First-principles data

| formula | space group | case | theory | remark | CBM effective mass [m_e] |
|---|---|---|---|---|---|
| Ge₂HfO₈Si | Cmmm, no. 65 | - | DFT-PBEsol | - | 0.32 |
| CH3N3O2Se | P-1 | on the lattice of CH3N3O2S | HSE06+D3 | - | 3.38 |
| CuGa₂S₂Sb | I4̄m2, no. 119 | - | MVS | doubtful: the gap is so narrow that the bands may be inverted | 0.11 |
| BrGaO | Pmmn, no. 59 | - | HSE06+D3(BJ) | - | 0.28 |
| MgZn4S4Te | I-4m2 | on the lattice of MgCd4S4Te | MS2 | - | 0.15 |
| cadmium beryllium oxide (Cd₂Be₃O₅) | I4̄m2, no. 119 | - | DFT-PBEsol | - | 0.28 |
| BrClFH₃Sn | Pnma, no. 62 | - | rVV10 | - | 1.80 |
| C₂₂H₁₀Cl₄N₂ | P1̄, no. 2 | - | optB88-vdW | - | 2.70 |
| scheelite-type BaO₄W | I4₁/a, no. 88 | - | optB88-vdW | doubtful | 1.54 |
| Na₂SSe | P6₃mc, no. 186 | - | vdW-DF2 | - | 0.37 |
| copper magnesium chloride (Cu₂MgCl₄) | Aem2, no. 39 | at 0.5 GPa | GFN1-xTB (tight binding) | - | 0.76 |
| SiAs2O7 | P63/m | - | AK13 | - | 0.75 |
| AtCl₃Si | Pmn2₁, no. 31 | in the unit cell of SiBr₃At | r2SCAN+D3(BJ) | - | 0.89 |
| skippenite (Bi₂Se₂Te) | - | +1.5% biaxial strain parallel to (112̄0) | rev-vdW-DF2 | - | 0.12 |
| C₆H₂₂Br₄N₂Sn | P1̄, no. 2 | - | r2SCAN+D3(BJ) | - | 0.97 |
| Sr4CdS5 | I4/mmm | - | TASK | - | 0.45 |
| BiRbSTe | R3m, no. 160 | - | optPBE-vdW | - | 0.17 |
| C₂₀Cl₁₄N₄ | P1̄, no. 2 | at 3 GPa | DFT-r2SCAN | - | 1.88 |
| YOI | R-3m | +2.4% biaxial strain in the (0001) plane | DFT (LDA) | - | 1.30 |
| Mg2CdZnTe4 | Cm | -1.5% uniaxial strain along [001] | HLE17 | - | 0.20 |
| hafnium gallium fluoride (HfGa₂F₈) | C2/m, no. 12 | - | DFT-PBEsol | doubtful | 1.04 |
| CaPb₂SSnTe₃ | Pm, no. 6 | - | DFT-HSE06 | - | 0.30 |
| alpha-CdP₂ | - | at 2 GPa | TASK | - | 0.54 |
| gallium aluminum nitride (Ga₂Al₃N₅) | Imm2, no. 44 | applied [001]–[100] shear of +2.25% | mBJ | - | 0.30 |
| francium potassium bromide (Fr₃KBr₄) | Cmmm, no. 65 | +3% uniaxial deformation along [010] | v2-sregTM | - | 0.37 |
| Cd₄OS₃ | Pmn2₁, no. 31 | -3% uniaxial deformation along [100] | DFT-r2SCAN | - | 0.14 |
| calcium titanium lead oxide (CaTiPb₂O₆) | P4mm, no. 99 | +1.5% biaxial strain parallel to (001), zero out-of-plane strain | GLLB-SC | - | 0.40 |
| CH₆BF₄N₃ | R3m, no. 160 | at 1 GPa | DFT-r2SCAN | - | 2.20 |
| Cs₃H₃MoO₃ | R3, no. 146 | in the unit cell of Cs₃MoO₃F₃ | DFT-PBEsol | - | 1.07 |
| LaO₆SbZr | P312, no. 149 | - | vdW-DF-C09 | - | 0.55 |
| C₃H₃ClN₂O₃ | P2₁/m, no. 11 | - | r2SCAN+rVV10 | - | 3.79 |
| Mg2SbAs3 | Cmc21 | - | DFT-HSE06 | - | 0.37 |